Computed values

## Hf2ZrTe3S2Se (space group Cm, no. 8)
DFT-LDA results
remark: doubtful: it includes the strain energy of another functional's geometry
energy of mixing from Hf2ZrS5Se and Hf2ZrTe5Se in the Cm structure: 8.440 meV/atom

## Hf2ZrTeS4Se (space group Cm)
HSE06+D3(BJ) results
energy of mixing from Hf2ZrS5Se and Hf2ZrTe5Se in the Cm structure: 10.46 meV/atom